1. the reaction RhF6* + Al* → RhF5* + AlF* on Rh(111) precovered with 11.9 Al per nm², 1.01 nm² cell: RPBE//rev-vdW-DF2 (remark: it may split as it lands; the surface itself rearranges; the layer rearranges into a higher form than its reference, and a lower one may exist; the search may have missed a lower arrangement of the layer; the saddle is mainly another motion than the bond's breaking; further bonds break past the saddle) reaction barrier referenced to the separately adsorbed reactants 0.31 eV
2. reaction Al(CH₃)₃Cl(a) + Cu(a) → Al(CH₃)₂Cl(a) + Cu(CH₃)(a) on Al/Cu-terminated (101) θ-CuAl₂: rev-vdW-DF2 (remark: this method missed its lab check; the barrier may be too low, as DFT didn't follow the whole path; a lower minimum lies just before the saddle) reaction barrier referenced to the separately adsorbed reactants 0.41 eV
3. reaction Ir(CH2CHCHCH2)(Cp)* + O* → Ir(CH2CHCHCH2)* + cyclo[CH(O)CHCHCHCH]* on Ir(111) precovered with 7.4 O per nm², A = 1.61 nm²: r2SCAN+rVV10//rev-vdW-DF2 (remark: the same calculation in rev-vdW-DF2 missed its lab check on clean surfaces' barriers; the barrier may be too high, as the path starts above the reactants' lowest state; the path may rise further; only an estimate, as no saddle converged) reaction barrier referenced to the separately adsorbed reactants 2.53 eV
4. reaction Ru(CH3)Cp(CO)2* + O* → Ru(CH2)Cp(CO)2* + OH* on Ru(0001) precovered with 10.1 O per nm², A = 1.59 nm²: r2SCAN+rVV10//rev-vdW-DF2 (remark: the same calculation in rev-vdW-DF2 missed its lab check on clean surfaces' barriers; the barrier may be too high, as the path starts above the reactants' lowest state) reaction barrier referenced to the separately adsorbed reactants 2.20 eV
5. the reaction CH3C(O)O* + O* → CH2C(O)O* + OH* on Pt(111): rev-vdW-DF2 (remark: this method missed its lab check) reaction barrier referenced to the separately adsorbed reactants 1.82 eV
6. H₂O* + Cl* → HCl* + OH* on NiSi(010) (axes b < a < c) with mixed Ni/Si termination: RPBE//rev-vdW-DF2 (remark: the top lies below the separated reactants or products) reaction barrier referenced to the separately adsorbed reactants 0.40 eV
7. step MoOCl₃* + Al* → MoOCl₂* + AlCl* on Mo(110) with a preadsorbed Al coverage of 14.3 nm⁻², A = 1.12 nm²: r2SCAN+rVV10//rev-vdW-DF2 (remark: the same calculation in rev-vdW-DF2 missed its lab check on clean surfaces' barriers; it may split as it lands) reaction barrier referenced to the separately adsorbed reactants 0.82 eV
8. the reaction Ta(CH3O)5* + H* → Ta(CH3O)4* + CH3OH* on N-terminated ε-TaN(10-11): optB88-vdW//rev-vdW-DF2 (remark: the same calculation in rev-vdW-DF2 missed its lab check; the saddle is only one stage's, and another may be higher; DFT didn't follow the whole path) reaction barrier referenced to the separately adsorbed reactants 2.18 eV
9. reaction WO(OH)Cl₂* + H* → WOCl₂* + H₂O* on the W(110) surface: r2SCAN+rVV10//rev-vdW-DF2 (remark: the same calculation in rev-vdW-DF2 missed its lab check; the path's real top is probably higher; only an estimate, as no saddle converged; further bonds break past the saddle) reaction barrier referenced to the separately adsorbed reactants 1.30 eV
10. reaction of adsorbed Ti(CH₃)₂ with adsorbed hydrogen to form adsorbed Ti(CH₃) and adsorbed CH₄ on Si/Ti-terminated C54-TiSi₂(131), with cell axes ordered a < b < c: optB88-vdW//rev-vdW-DF2 (remark: the same calculation in rev-vdW-DF2 missed its lab check; the saddle is only one stage's, and another may be higher; DFT didn't follow the whole path) reaction barrier referenced to the separately adsorbed reactants 1.42 eV
11. reaction TaCp2* + H* → Ta(Cp)* + CpH* on Si-terminated TaSi2(10-12): optB88-vdW//rev-vdW-DF2 (remark: the same calculation in rev-vdW-DF2 missed its lab check; the saddle is only one stage's, and another may be higher; the barrier may be far too high, as the path may not begin at the reactant's lowest pose; DFT didn't follow the whole path) reaction barrier referenced to the separately adsorbed reactants 1.03 eV
12. reaction RuCl2(CO)3* + H* → RuCl(CO)3* + HCl* on Ru/Si-terminated CsCl-type RuSi(110) precovered with 10.3 H per nm², A = 0.97 nm²: RPBE//rev-vdW-DF2 (remark: an adsorbed state may be short-lived) reaction barrier referenced to the separately adsorbed reactants 1.08 eV
13. reaction Al(C2H5)* + H* → Al* + C2H6* on Al-terminated D023-ZrAl3(110): r2SCAN+rVV10//rev-vdW-DF2 (remark: the same calculation in rev-vdW-DF2 missed its lab check) reaction barrier referenced to the separately adsorbed reactants 1.92 eV
14. CoCl₂* + H* → CoCl* + HCl* step on Si-terminated CoSi₂(111) bearing a H precoverage of 10.8 atoms per nm², A = 1.12 nm²: RPBE//rev-vdW-DF2 (remark: the layer rearranges into a higher form than its reference, and a lower one may exist; the barrier may be too low, as DFT didn't follow the whole path) reaction barrier referenced to the separately adsorbed reactants 1.27 eV, reverse reaction barrier with respect to separately adsorbed products 0.58 eV
15. reaction PtF6* + H* → PtF5* + HF* on Si-terminated PtSi(011) (axes b < a < c) precovered with 2.5 H per nm², A = 1.58 nm²: RPBE//rev-vdW-DF2 (remark: it may split as it lands; a lower path, on which other bonds change too, may exist; the path may rise further; only an estimate, as no saddle converged; further bonds break past the saddle) reaction barrier referenced to the separately adsorbed reactants 1.14 eV
16. the reaction Ni(tmeda)Cl2* + AlI3* → Ni(tmeda)Cl* + AlClI3* on Al-terminated NiAl(100), tmeda: tetramethylethylenediamine: r2SCAN+rVV10//rev-vdW-DF2 (remark: the same calculation in rev-vdW-DF2 missed its lab check; the barrier may be far too high, as the path may not begin at the reactant's lowest pose; only an estimate, as no saddle converged; further bonds break past the saddle) reaction barrier referenced to the separately adsorbed reactants 0.49 eV